{"compound": "CaLa2TiO6", "space_group": "P21/c", "system": "(111) surface, terminated by O over O and 2 O, from the bulk band edges", "method": "HSE06", "ionization energy [eV]": 6.71}
{"compound": "Ag3SnP7", "space_group": "P21/m", "system": "(001) surface, terminated by 3 Ag over 3 P, from the bulk band edges", "method": "HSE06", "ionization energy [eV]": 4.86}
{"compound": "NaHoSe2", "space_group": "R-3m", "system": "(10-14) surface, ending in NaHoSe2 over NaHoSe2, from the bulk band edges", "method": "HSE06", "remark": "4f levels left out", "ionization energy [eV]": 5.49}
{"compound": "Sr2Cu3O4Cl2", "space_group": "I4/mmm", "system": "(112) surface, terminated by Cu2O2 over Sr, from the bulk band edges", "method": "r2SCAN", "ionization energy [eV]": 4.43}
{"compound": "ZnS", "space_group": "P3m1", "system": "(10-10) surface, terminated by ZnS (out of Zn3S3) over Zn2S2, from the bulk band edges", "observed": "ZnS (phase not stated): ionisation energy 7.5 eV", "method": "HSE06", "ionization energy [eV]": 6.81}
{"compound": "Cu3Ta7O19", "space_group": "P63/m", "system": "(0001) surface, terminated by half a layer of O over O, from the bulk band edges", "method": "HSE06", "ionization energy [eV]": 8.65}
{"compound": "Sr2Cu(AsO4)2", "space_group": "C2/m", "system": "(20-1) surface, ending in Sr over O, from the bulk band edges", "method": "HSE06", "ionization energy [eV]": 6.36}
{"compound": "MgHgZn2S4", "space_group": "I-42m", "system": "(001) surface, terminated by half a layer of Zn over 2 S, from the bulk band edges", "method": "r2SCAN", "ionization energy [eV]": 6.05}
{"compound": "CaNbF7", "space_group": "P21/m", "system": "(010) surface, terminated by F over F and CaNbF3, from the bulk band edges", "method": "HSE06", "ionization energy [eV]": 11.27}
{"compound": "ScAs3S6", "space_group": "P21/m", "system": "(001) surface, terminated by S (out of AsS2) over AsS (out of AsS2) and As, from the bulk band edges", "method": "r2SCAN+rVV10", "ionization energy [eV]": 5.63}
{"compound": "Sr3InP3", "space_group": "Pnma", "system": "(101) surface, ending in Sr (out of SrP) over P (out of SrP) and Sr, from the bulk band edges", "method": "r2SCAN+rVV10", "ionization energy [eV]": 2.77}
{"compound": "LaSeF", "space_group": "P63/mmc", "system": "(0001) surface, terminated by half a layer of Se over LaF, from the bulk band edges", "method": "r2SCAN", "ionization energy [eV]": 6.86}
{"compound": "Ba2Sr2Bi2O", "space_group": "I4/mmm", "system": "(001) surface, terminated by Ba over Bi, from the bulk band edges", "method": "r2SCAN+rVV10", "ionization energy [eV]": 3.19}
{"compound": "NiMnSe2", "space_group": "P-3m1", "system": "(10-11) surface, terminated by half a layer of Ni over Se, from the bulk band edges", "method": "HSE06", "ionization energy [eV]": 5.64}
{"compound": "pre-perovskite PbTiO3", "space_group": "I4/m", "system": "(001) surface, terminated by half a layer of PbTiO3 over PbTiO3, from the bulk band edges", "observed": "PbTiO3 (P4mm): ionisation energy 6.9 eV (valence band maximum relative to vacuum)", "method": "HSE06", "ionization energy [eV]": 6.37}
{"compound": "BaGa2O4", "space_group": "Cmc21", "system": "(110) surface, terminated by GaO2 over Ba, from the bulk band edges", "method": "r2SCAN", "ionization energy [eV]": 7.16}